Crystal  Symmetry  Theory  Remark  Magnetic moment per atom [μB/atom]
sodium indium selenide (NaInSe2)  R-3m  DFT-r2SCAN  -  0.00
LiMgP  P63mc  r²SCANh  -  0.00
Ta3W4Al  I4/mmm  DFT-PBE  -  0.00
sodium copper hafnium selenide (NaCuHf2Se5)  Cmcm  r²SCAN+rVV10  -  0.00
HgSb2O6  P-31m  DFT-r2SCAN  -  0.00
radium bismuth oxide (Ra4Bi2O)  I4/mmm  DFT-HSE06  -  0.00
YBiTeS2  P3m1  r²SCAN+rVV10  -  0.00
Cs2AgPS4  Fddd  r²SCAN+rVV10  -  0.00
Ho5Ni3Be  Imm2  DFT-r2SCAN  4f moments left out  0.00
cesium manganese selenide (Cs2Mn3Se4)  Ibam  r²SCAN+rVV10  -  0.00
TlSc2O3Cl3  P-3m1  r²SCAN+rVV10  -  0.00
Ti-Au-Sn compound Ti2Au3Sn3  Imm2  DFT-r2SCAN  -  0.00
iron(II) chromate  I-4  r²SCAN+U  -  0.67
bismuth cobalt manganese oxide (Bi2CoMnO6)  P21/c  r²SCAN+U  -  0.60
Fe7BC2  Cmc21  DFT-PBE  -  1.20
Ir-Zn-Al compound IrZnAl2  P42/mnm  DFT-r2SCAN  -  0.00
Ni3TeO6  Cc  r²SCAN+U  -  0.20
Mo3B2C  Cmmm  DFT-r2SCAN  -  0.00
HgV2O6  C2/m  DFT-r2SCAN  -  0.00
potassium strontium manganese antimonide (KSrMn2Sb4)  P4mm  DFT-PBE  -  0.00
strontium europium nitride (SrEuN)  R3m  r²SCAN+rVV10  the magnetic order is undecided  0.00
barium gold arsenide (BaAuAs)  P63/mmc  DFT-HSE06  -  0.00
K2PdBi2  Cmcm  DFT-r2SCAN  -  0.00
bismuth gallium sulfide (BiGa3S6)  R3  DFT-r2SCAN  -  0.00